Crystal & Space group & Case & Theory & Remark & Result \\
\hline
gaseous BF(NH2)⁻ & - & singlet, anion of: amidofluoroboron & ωB97X-D3(BJ) & - & Hirshfeld charge on the B atom -0.48 e; Hirshfeld charge on the F atom -0.28 e; Hirshfeld charge on the amido ligand -0.25 e \\
m-HfO$_{2}$ & - & La-on-Hf substitution, net spin 2 μB at charge +1 and 1 μB at charge 0 & DD-r2SCAN + one-dimensional multiphonon theory with HSE06 coupling & the same atoms are lower as another defect; the host also self-traps holes; from an extrapolated curve; near or past the s-wave limit, so it only shows fast capture; such values missed their lab check badly, and real capture can be far faster & direct multiphonon capture cross-section at 300 K (hole capture at charge 0) 6e-14 cm² \\
reaction MoO2(acac)2(g) → Mo(s) + 2 C2H2(g) + 6 CO(g) + 5 H2(g) & - & acac: acetylacetonate & RPBE//rev-vdW-DF2 & this method missed its lab check, putting depositions too far uphill & electronic reaction energy 13.12 eV; reaction free energy with each gas at 1 bar (200 °C) 3.16 eV; reaction free energy with each gas at 1 bar (300 °C) 1.43 eV; reaction free energy with each gas at 1 bar (400 °C) -0.31 eV \\
layer of adsorbed C5H5 on a Cu(111) slab & - & 0.9 nm² cell & RPBE//rev-vdW-DF2 & not checked against measurements & mean formation energy per adsorbate (1.1 per nm², against CH4(g) and H2(g)) 6.96 eV; mean formation energy per adsorbate (2.2 per nm², against CH4(g) and H2(g)) 7.13 eV; mean formation energy per adsorbate (3.3 per nm², against CH4(g) and H2(g)) 7.30 eV; mean formation energy per adsorbate (4.4 per nm², against CH4(g) and H2(g)) 7.80 eV \\
non-crystalline Hf$_{2}$Si$_{2}$O$_{5}$N$_{2}$ & - & reaction Si-N + H2O → Si-OH + H-N of one molecule with one Si-N bond, at one 1.69 Å bond picked as typical, with the attacked Si bonded to 2 O and 2 N, and the leaving N to 3 Si at angles of 120° and 151° to the bond, before the molecule comes & r2SCAN+rVV10 & a learned potential made the glass & Bader charge of the attacked Si 3.16 e; Bader charge of the leaving N -2.32 e \\
W & Im-3m & free-standing 0.48 nm thick (100) film, 3 atomic layers, 300 K, current along [001] & RPBE on rescaled r2SCAN geometries & not checked against measurements; functionals differ widely on its moments & ballistic conductance per width (Fermi level shifted by -0.2 eV) 9.18 G₀/nm; ballistic conductance per width (Fermi level shifted by -0.1 eV) 10.5 G₀/nm; ballistic conductance per width (Fermi level shifted by +0.1 eV) 11.3 G₀/nm; ballistic conductance per width (Fermi level shifted by +0.2 eV) 11.5 G₀/nm \\
SO2 adsorbed on Si(111), with one H on each top Si atom & - & coverage 0.87 per nm², intact & ωB97M-V//r2SCAN+rVV10 & not checked against measurements & adsorption energy (negative if bound) -0.17 eV \\
unsupported (0001) nanosheet of 3 cation layers taken from the wurtzite polymorph of GaN (P6_3mc) & - & 2×2 cell, with 3 × (OH⁻ added on the positive face and H⁺ added on the negative face) per 35 Å² cell & r2SCAN+rVV10 & not checked against measurements; sensitive to the arrangement of H; the k-mesh can miss a band edge & electron affinity (from the bulk band edge, polarization's positive face) 4.54 eV; electron affinity (from the bulk band edge, polarization's negative face) 2.12 eV \\
Al7 B1 N8 & Cm, #8 & Y-on-Al substitution, an ordered alloy, on the 4b site with 4 N neighbours at a mean 1.90 Å, with the pure elements as reservoirs & r2SCAN with HSE06 band edges & not converged with the cell's size; not checked against measurements & formation energy with Fermi level in mid gap 1.44 eV; most stable charge with Fermi level in mid gap 0.00 e \\
AlN(0001), with NH2 on three in four of the top Al atoms and NH3 on the rest & - & reaction Ru(dmbd)(CO)3 → Ru(dmbd)(CO)2* + CO (Ru(dmbd)(CO)3 = tricarbonyl(2,3-dimethylbutadiene)ruthenium), 1.00 nm² cell & optB88-vdW//r2SCAN+rVV10 & r2SCAN+rVV10 missed its lab check on barriers; a lower path may exist; the polar slab has an unscreened field; the saddle may be that of another motion & activation barrier (from the adsorbed state) 1.76 eV; transition-state energy (relative to the separated reactants) 0.96 eV \\
antipolar orthorhombic (Pbca) HfO2 with Ta on 12.5% of the cation sites and compensating vacancies on 3.12% of the cation sites & - & stress-free, one quasi-random Hf27Ta4O64 cell & LDA & not checked against measurements & shortest edge of the pseudocubic cell 4.927 Å; middle edge of the pseudocubic cell 4.992 Å; longest edge of the pseudocubic cell 5.161 Å \\
gaseous RuI4 & - & name: ruthenium tetraiodide & ωB97M-V without VV10//ωB97X-D3(BJ) & not checked against measurements & mean static electronic polarizability 29.5 Å³ \\
gaseous TiF2Cl⁻ & - & triplet, anion of: chlorodifluorotitanium & PBE0-D3(BJ)//ωB97X-D3(BJ) & the singlet is spin-contaminated, so the true gap may differ much; a ground state's spin is unsure & electronic energy of the singlet relative to the triplet 0.20 eV \\
gas-phase reaction Zn(SiH3)Cl → Zn(SiH3) + Cl & - & - & ωB97M(2)//PBE0-D3(BJ) & - & bond dissociation enthalpy at 298 K 451.2 kJ/mol \\
gas-phase reaction RhF3 + H2 → RhHF2 + HF & - & - & CCSD(T)//PBE0-D3(BJ) & not checked against measurements; the program warned about an electronic state; a large T1 diagnostic & reaction enthalpy at 298 K -123.5 kJ/mol \\
SiCl$_{3}$N(CH$_{3}$)$_{2}$ surface species on an MoSi$_{2}$(112) slab (tetragonal, Si-terminated) & - & - & rev-vdW-DF2 & - & zero-point energy change on adsorption 0.03 eV; net Bader charge on the adsorbate -0.03 e; work function change on adsorption (one adsorbate per 1.24 nm²) -0.73 eV; highest harmonic wavenumber of the adsorbate 3038 cm-1 \\
exit-channel complex of the protolysis MoF$_{6}$(g) + N$_{2}$H$_{4}$(g) → Mo(NH$_{2}$NH)F$_{5}$(g) + HF(g) & - & singlet & ωB97M-V//ωB97X-D3(BJ) & not checked against measurements & enthalpy at 298 K relative to the separated reactants -78.8 kJ/mol \\
clean NiSi(010) (Pnma setting, b the shortest axis) & - & reaction BuSH → SBu* + H* (by S-H scission; BuSH = butanethiol), 1.13 nm² cell & r2SCAN+rVV10 & the slab has a lower form & Bader charge of the reacting S atom at the transition state -0.36 e; Bader charge of the reacting H atom at the transition state 0.09 e \\
fourth transition state in the aqueous cleavage of the Si-O bond of SiF3-OAs(OH)2 (a cluster model of arsenic-doped oxide) by acid hydrolysis with H3O⁺ & - & 3 further explicit waters, etchant at 1 mol/L, associative path; at this point: Si-O breaks & ωB97M-V/SMD//B3LYP-D4 & - & Si-O Wiberg bond order (bond to the leaving group) 0.27; intrinsic atomic orbital charge on the central Si 2.04 e; intrinsic atomic orbital charge on the leaving O -0.78 e \\
CH$_{2}$NH(ads) → CHNH(ads) + H(ads) on Si-terminated C54-phase TiSi$_{2}$(111) & - & - & r2SCAN+rVV10//rev-vdW-DF2 & not checked against measurements & reaction energy (each species adsorbed separately) 0.16 eV \\
gas-phase reaction B(NEtMe)3 + H2S → B(NEtMe)2(SH) + HNEtMe & - & - & PBE0-D3(BJ) & - & magnitude of the transition state's imaginary frequency 128 cm-1; S-H distance in the transition state (breaking bond) 2.174 Å; B-N distance in the transition state (breaking bond) 1.590 Å; N-H distance in the transition state (forming bond) 1.052 Å; B-S distance in the transition state (forming bond) 2.747 Å \\
amorphous In-Zn oxide (In:Zn = 2:1) & - & O atom (bonded to 3 In and 1 Zn; 3.36 Å from the defect) at an O vacancy (charge +2; the missing O was bonded to 3 In and 1 Zn; nearest metals Zn at 1.9 Å, In at 2.1 Å, In at 2.4 Å, In at 2.9 Å and In at 3.3 Å) & r2SCAN & such values missed their lab check; a learned potential made the glass; includes a lasting rearrangement of the glass & quadrupole coupling C_Q of ¹⁷O 2.41 MHz; field-gradient asymmetry η 0.59 \\
As1 Ga1 & - & I-on-As substitution, charge +2 & r2SCAN & - & on-site force constant of I (in any direction) 4.3 eV/Å² \\
intermediate for In-N bond breaking in aqueous H$_{3}$PO$_{4}$ etching of InN (cluster model In(OH)$_{2}$(H$_{2}$O)-NH$_{2}$) & - & 3 further explicit waters, etchant at 1 mol/L, a path on which the metal first binds the new group; at this point: with the bond whole and a new group other than water on the metal & B3LYP-D4/C-PCM & - & In-N distance (bond to the leaving group) 2.259 Å \\
CH$_{3}$I adspecies on the Al termination of RuAl(100) & - & - & r2SCAN+rVV10//rev-vdW-DF2 & the same calculation in rev-vdW-DF2 missed its lab check & adsorption energy (negative if bound) -0.50 eV; formation energy (against CH4(g), HI(g) and H2(g)) 0.23 eV \\
β-Si$_{3}$N$_{4}$ & - & Sb-on-N substitution, in its lowest form at each charge & HSE06 & not checked against measurements & change in formation energy at a hydrostatic volume change of -1.5% (charge -2, Fermi level at the valence band top) 326 meV; change in formation energy at a hydrostatic volume change of +1.5% (charge -2, Fermi level at the valence band top) -351 meV; change in formation energy at -2% biaxial strain in the (001) plane (charge -2, Fermi level at the valence band top) 236 meV; change in formation energy at +2% biaxial strain in the (001) plane (charge -2, Fermi level at the valence band top) -453 meV; change in formation energy at -1% strain under uniaxial stress along [100] in the most favourable orientation (charge -2, Fermi level at the valence band top) -76 meV; change in formation energy at +1% strain under uniaxial stress along [100] in the most favourable orientation (charge -2, Fermi level at the valence band top) -163 meV \\
aqueous [Ca(OH)2(H2O)5] & - & pentagonal bipyramidal, singlet & ωB97M-V/SMD//B3LYP-D4 with 12 explicit outer waters & - & total intrinsic atomic orbital charge on the outer waters -0.09 e \\
water attack facilitated by HF(aq) on the SiN_x model cluster Si(OH)$_{3}$-N(SiH$_{3}$)$_{2}$ with rupture of the Si–N bond & - & 3 further explicit waters, etchant at 1 mol/L, associative path & ωB97M-V/SMD//B3LYP-D4 & this method missed its lab check; ωB97M-V's Si-N barriers are far below those from measured etch rates & Gibbs energy barrier at 25 °C (largest rise from the reactants or any minimum reached first) 80.5 kJ/mol; log10 of the Eyring rate per bond in s⁻¹ (25 °C, 1 mol/L of etchant) -1.3; log10 of the second-order Eyring rate constant per bond in L mol⁻¹ s⁻¹ (25 °C, dilute limit) -1.3 \\
aqueous cleavage of the Si-N bond of Si(SiH3)(NH2)2-NHSiH3 (a cluster model of silicon-rich nitride) by H3PO4 & - & 3 further explicit waters, etchant at 1 mol/L, an alternative to the lowest path found, associative path & ωB97M-V/SMD//B3LYP-D4 & this method missed its lab check; rough, as a constrained structure stands in for a saddle; ωB97M-V's Si-N barriers are far below those from measured etch rates & Gibbs energy barrier at 25 °C (largest rise from the reactants or any minimum reached first) 74.3 kJ/mol \\
ZnInGaO4 & R3m & Ti on Zn's site, ordered model, charge +2, no free-carrier scattering, averaged over directions & r2SCAN + T-matrix and Boltzmann transport & this method missed its lab check on dopants that give free carriers; the defect's scattering is probably a little low; the real, disordered material conducts heat much less well & threshold defect concentration (lowering the lattice thermal conductivity at 300 K by 10%) 7e+19 cm⁻³ \\
interfacial S in coherently matched Ir(111)/Ru(0001) & - & one solute atom per 0.77 nm², matched at 1:1 surface cells, rotated by 0°, Ru strained by 0.5% and 0.5% & r2SCAN & not checked against measurements; an idealized interface, with no sites tried inside the Ru & segregation energy from a substitutional site in bulk Ir (negative if bound) (most stable site) -0.24 eV \\
gas-phase reaction CuI + CH$_{3}$ → Cu + CH$_{3}$I & - & - & PW6B95-D3(BJ)//ωB97X-D3(BJ) & the same calculation in ωB97M-V missed its lab check on transition metals' reaction enthalpies & reaction enthalpy at 298 K 29.1 kJ/mol \\